Calculated properties

crystal	symmetry	theory	result
C₅H₈N₂O₂	Pnma	r²SCAN+rVV10	formation enthalpy -0.32 eV/atom
TiV₃Mo₄	P4/mmm	r2SCAN	average Bader volume of Ti 9.9 Å³; average Bader volume of V 11.0 Å³; average Bader volume of Mo 18.5 Å³
Ag₂In₆Sn	C2/m	r2SCAN	ρ × λ (worst axis) 14.7 ×10⁻¹⁶ Ω m²
LuInF₆	Fm3̄m	r2SCAN	formation enthalpy -3.56 eV/atom